Calculated properties

When the point defect Rh_Hf in monoclinic hafnium dioxide in P21/c, monoclinic is calculated with r2SCAN with HSE06 band edges (remark: less sure for a partly filled d or f shell; the carriers may be the host's own; a charge may not be stable; the host's gap may be too narrow), the trap level Et − Ev (2+/1+) is 0.52 eV and the trap depth Ec − Et (2+/1+) is 5.17 eV.

When the point defect Fe_i in 4H-carborundum (spin-polarized, total moment 1 μB at charge state -1 and 0 μB at charge state -2) is calculated with HSE06 hybrid DFT, the trap level Et − Ev (1-/2-) is 2.94 eV and the trap depth Ec − Et (1-/2-) is 0.20 eV.